formula & symmetry & system & theory & result \\
\hline
Pb₂(PO₄)I & No. 14 & - & HSE06 & calculated band gap 3.76 eV \\
Ag₂ZnSiTe₄ & No. 82 & - & HSE06+D3 & magnetic moment 0.00 μB per atom \\
Ga₄GeSb₂Te & No. 121 & - & HSE06 & calculated least direct gap 0.91 eV \\
ZnN₂H₄Te & No. 4 & scheme: MBD-FI, parts: layers & HSE06+TS (on r2SCAN+rVV10's structures) & exfoliation energy in HSE06+TS 26.5 meV/Å² \\
TiTa3C4 & Pm-3m & dilute Cd solute & r2SCAN & heat of solution of Cd on Ti's site 4.05 eV; heat of solution of Cd on Ti's site at saturation 4.05 eV; change of volume by one atom of Cd on Ti's site 5.7 Å³ \\
ThZr₂Co₉ & No. 166 & - & r2SCAN & density 9.35 g/cm³; energy above competing phases 46 meV/atom; cohesive energy 5.13 eV/atom; states at Fermi level 1.03 per eV per atom \\
(013̄) Mn₃Fe₉Co surface & No. 1 & - & r2SCAN & surface energy 2.52 J/m² \\
(111) Mn₃Ni₂₀P₆ surface & No. 225 & - & r2SCAN & adsorption energy of H by r2SCAN 0.06 eV; adsorption energy of O by r2SCAN 0.39 eV; adsorption energy of H less that of O by r2SCAN -0.32 eV \\
(111) spinel Lu₂MgSe₄ surface & - & - & r2SCAN+rVV10 & surface energy 0.87 J/m² \\
(123) La₃Pt₈Ga₃ surface & No. 71 & - & r2SCAN+rVV10 & surface energy 1.28 J/m² \\
Bi15PtV16O64 & I-4m2 & - & r2SCAN & volume 14.2 Å³ per atom \\
Pd6Au5As & P4mm & - & r2SCAN & volume 16.0 Å³ per atom \\